[DFT (r2SCAN)] Co3Pd [I4/mmm, #139]: formation energy from the elements = 0.06 eV atom⁻¹
[DFT (r2SCAN)] EuGdMg2 [P4/mmm, #123]: formation energy from the elements = -0.09 eV atom⁻¹
[DFT (r2SCAN)] Cu7Zn4Al [P-1, #2]: formation energy from the elements = -0.12 eV atom⁻¹
[DFT (r2SCAN)] CaLa2IrO6 [P21/c, #14]: formation energy from the elements = -2.80 eV atom⁻¹
[DFT (r2SCAN)] La3CoZn [C2/m, #12]: formation energy from the elements = -0.12 eV atom⁻¹
[DFT (r2SCAN)] Ba3Pd2Ga3 [Cmcm]: formation energy from the elements = -0.58 eV atom⁻¹
[r²SCAN+U] Sr3NiNb2O9 [P-3m1, #164]: formation energy from the elements = -3.04 eV atom⁻¹
[r²SCAN+rVV10] TlIn4Br5 [Immm, #71]: formation energy from the elements = -0.72 eV atom⁻¹
[DFT (r2SCAN)] TiTaC [C2/m, #12]: formation energy from the elements = -0.69 eV atom⁻¹
[r²SCAN+rVV10] C10H10Br8N2Sn [P-1, #2]: formation energy from the elements = -0.22 eV atom⁻¹
[r²SCAN+rVV10] C15H13Br2MnN3 [P-1, #2]: formation energy from the elements = -0.13 eV atom⁻¹
[DFT (r2SCAN)] Y2Ir4GaSi3 [P-4m2, #115]: formation energy from the elements = -1.08 eV atom⁻¹
[r²SCAN+rVV10] AlC3NH8Cl2 [P-1, #2]: formation energy from the elements = -0.55 eV atom⁻¹
[r²SCAN+U] RaNiF4 [Cmc21, #36]: formation energy from the elements = -3.23 eV atom⁻¹
[DFT (r2SCAN)] Hf4CuC3 [P63/mmc, #194]: formation energy from the elements = -0.80 eV atom⁻¹
[r²SCAN+rVV10] C11H4O3S2 [P21]: formation energy from the elements = -0.10 eV atom⁻¹
[r²SCAN+rVV10] C24H20AlCl4P [I-4, #82]: formation energy from the elements = -0.18 eV atom⁻¹
[r²SCAN+rVV10] ordered CdTe0.5S0.5 [R3m, #160]: formation energy from the elements = -0.60 eV atom⁻¹
[r²SCAN+rVV10] K2TiPo3 [C2/c, #15]: formation energy from the elements = -0.82 eV atom⁻¹
[DFT (r2SCAN)] TaNb14Mo [P4/mmm, #123]: formation energy from the elements = -0.01 eV atom⁻¹
[DFT (r2SCAN)] YPtAl2 [Pnma, #62]: formation energy from the elements = -1.05 eV atom⁻¹
[DFT (r2SCAN)] K2PtU3O12 [R-3m, #166]: formation energy from the elements = -2.63 eV atom⁻¹
[DFT (r2SCAN)] W3Mo8 [C2/m]: formation energy from the elements = 0.00 eV atom⁻¹
[r²SCAN+rVV10] GaSb4Te7 [P-3m1, #164]: formation energy from the elements = -0.14 eV atom⁻¹